{"formula": "Ta3Ge5Si", "sg": "C2, no. 5", "xc": "LDA", "N(E) within ~0.4 eV of EF [states/eV per atom]": 0.324}
{"formula": "Sc3BiO4Se2", "sg": "Amm2, no. 38", "xc": "SevenNet-0 (machine-learned potential)", "atomic volume [Å³/atom]": 16}